vacancy-ordered double perovskite Cs₂TeI₆ | HSEsol | calculated lowest direct band-gap energy E_dir 2.263 eV